Q: What does WC give for the trigonal B3P2As (11-20) surface in P3m1 (8.1 Å thick layer) (remark: doubtful: it includes the strain energy of another functional's geometry)?
A: The γ_surf is 1.98 J m-2.